DFT results

We ran PET-OMat-S (machine-learned potential) on Ti12Al6CN5 (space group P-31m) and found that its heat of formation is -1.13 eV atom⁻¹. When Ti₂N₂O (space group Cmc2₁) is calculated with SevenNet-0 (machine-learned potential), the heat of formation is -1.86 eV atom⁻¹. We ran DFT-LDA on a sheet of TaWMoSe₆ (space group Cm) (1L) (remark: doubtful: it includes the strain energy of another functional's geometry) and found that its heat of formation is -0.65 eV atom⁻¹. We ran hybrid DFT (HSE06) on Ca₂Zn₃In (space group Cm) (remark: doubtful: it includes the strain energy of another functional's geometry) and found that its heat of formation is -0.32 eV atom⁻¹.